We ran r2SCAN on a Pt-for-Ru substitution (Pt_{Ru}) in Sc4RuAg [P4/mmm] (1 out of 4) and found that its unit cell dimension a is 3.245 Å, its unit-cell parameter c is 11.93 Å, its doped-site bond distance d_avg, averaged over the 8 nearest neighbours is 2.793 Å and its relative change in mean atomic volume is 0.394 %. We ran vdW-DF2 on the (001) RhPt2Bi4 surface [C2/m] (thickness t = 6.1 Å) (remark: doubtful) and found that its D(E) averaged from about 0.2 eV below to about 0.2 eV above EF is 0.731 states/eV per atom. When In2Al3Ga3Te4S4 [Cm] is calculated with rVV10, the alloy formation enthalpy from the P3m1 parent compounds InGa3Te2S2 and InAl3Te2S2 is -14.96 meV/atom. We ran r2SCAN on BaPd2Ga [Pmmn] and found that its unit cell dimension a is 4.366 Å, its lattice parameter b is 6.994 Å, its unit-cell parameter c is 6.187 Å, its density is 7.380 g cm⁻³, its average nearest-neighbor distance is 2.753 Å and its minimum interatomic distance is 2.574 Å.